compound	space group	system	theory	atomic volume [Å³ per atom]
Mn-Co-Al-Ga compound MnCo4Al2Ga	Pmmm	-	PET-OMat-S (machine-learned potential)	11.7
Mg2Zn2S3Se	R-3m	-	DFT (r2SCAN)	17.5
SnGe4Se3Te2	I4mm	+2% biaxial strain in the (110) plane	MACE-MPA-0 (machine-learned potential)	27.1
calcium lanthanum ruthenium germanide (CaLaRu4Ge4)	P4/mmm	-	hybrid DFT (HSE06)	18.3